rev-vdW-DF2 predicts that AlCl3 adsorbed on the clean Cu(100) surface (non-dissociative adsorption, θ = 0.99 nm⁻²) has a length of the shortest adsorbate-to-surface Cl-Cu bond of 2.43 Å.